First-principles data

L10 NiFe (P4/mmm) by HSE03 (remark: doubtful: it relaxed to a cell whose proportions differ from the given one's by over 8%) -> magnetic moment 2.06 μB/atom [experiment: Fe0.5Ni0.5 (alloy, Fm-3m): saturation moment per atom = 1.56 μB (single crystal, 300 K, disordered, volume magnetization)]
trigonal Mn3Mg3Se4Te2 (P3m1) by HISS (remark: not the ground state) -> magnetic moment 1.25 μB/atom
rhombohedral SnNiO3 (R3c) by hybrid DFT (HSE06) (remark: not the ground state) -> magnetic moment 0.40 μB/atom
rhombohedral MnTlF6 (R-3) by hybrid DFT (HSE06) -> magnetic moment 0.50 μB/atom